First-principles data

orthorhombic MoS3 (molybdenum trisulfide) (space group Imma, orthorhombic), +2% isotropic strain within the (001) plane by r²SCAN → volume 19.6 Å³/atom
Ta3Nb5Mo4 (space group I4/mmm) by PBEsol → volume 16.7 Å³/atom